{"compound": "rock-salt strontium sulphide", "space_group": "Fm-3m", "system": "Li_{Sr} center", "method": "r2SCAN+rVV10 with HSE06 band edges", "number of unpaired electrons in the +1 charge state": 0.00, "number of unpaired electrons in the 0 charge state": 1, "number of unpaired electrons in the -1 charge state": 0.00}
{"compound": "Zn3GaAlSe6", "space_group": "R3", "system": "V_{Zn} center", "method": "r2SCAN with HSE06 band edges", "number of unpaired electrons in the +2 charge state": 0.00, "number of unpaired electrons in the 0 charge state": 0.00, "number of unpaired electrons in the -1 charge state": 1, "number of unpaired electrons in the -2 charge state": 0.00}
{"compound": "SrAgP", "space_group": "P63/mmc", "system": "interstitial Sr", "method": "r2SCAN with HSE06 band edges", "remark": "further charges may be stable", "number of unpaired electrons in the +2 charge state": 0.00, "number of unpaired electrons in the +1 charge state": 1, "number of unpaired electrons in the 0 charge state": 0.00}
{"compound": "Ba3(BO3)As", "space_group": "P63/mmc", "system": "V_{As} center", "method": "r2SCAN with HSE06 band edges", "remark": "further charges may be stable", "number of unpaired electrons in the +2 charge state": 1, "number of unpaired electrons in the +1 charge state": 0.00}
{"compound": "orthorhombic bismuth orthovanadate", "system": "v_{O} center, 8d: 0.15, 0.31, 0.04", "method": "r2SCAN with HSE06 band edges", "remark": "further charges may be stable", "number of unpaired electrons in the +2 charge state": 0.00, "number of unpaired electrons in the +1 charge state": 1, "number of unpaired electrons in the 0 charge state": 0.00}
{"compound": "orthoenstatite magnesium metasilicate", "system": "Li_{Mg} center, 8c position, (x, y, z) = (0.14, 0.12, 0.51)", "method": "r2SCAN with HSE06 band edges", "remark": "further charges may be stable", "number of unpaired electrons in the 0 charge state": 1, "number of unpaired electrons in the -1 charge state": 0.00}
{"compound": "Na8GeAs4", "space_group": "Fd-3m", "system": "interstitial As", "method": "r2SCAN with HSE06 band edges", "number of unpaired electrons in the +1 charge state": 0.00, "number of unpaired electrons in the 0 charge state": 1}
{"compound": "AgZn3InS5", "space_group": "P1", "system": "Mg on In's site, site 1a at 0.5 0.74 0.2", "method": "r2SCAN with HSE06 band edges", "remark": "further charges may be stable", "number of unpaired electrons in the 0 charge state": 1, "number of unpaired electrons in the -1 charge state": 0.00}
{"compound": "Lu2Ti4O11", "space_group": "C2/c", "system": "V_{Lu} center", "method": "r2SCAN with HSE06 band edges", "remark": "further charges may be stable", "number of unpaired electrons in the +3 charge state": 0.00, "number of unpaired electrons in the +2 charge state": 1, "number of unpaired electrons in the +1 charge state": 2, "number of unpaired electrons in the -3 charge state": 0.00}
{"compound": "K2AgSb", "space_group": "Cmcm", "system": "Sr_{Ag} center", "method": "r2SCAN+rVV10 with HSE06 band edges", "remark": "further charges may be stable", "number of unpaired electrons in the +1 charge state": 0.00, "number of unpaired electrons in the 0 charge state": 1}
{"compound": "ordered Mg0.2Zn0.8S", "space_group": "P3m1", "system": "Li_{Zn} center, 1a site at (0, 0, 0.8)", "method": "r2SCAN with HSE06 band edges", "remark": "further charges may be stable", "number of unpaired electrons in the 0 charge state": 1, "number of unpaired electrons in the -1 charge state": 0.00}
{"compound": "chalcopyrite copper gallium selenide", "system": "Se_{i} center", "method": "r2SCAN with HSE06 band edges", "number of unpaired electrons in the +1 charge state": 1, "number of unpaired electrons in the 0 charge state": 0.00}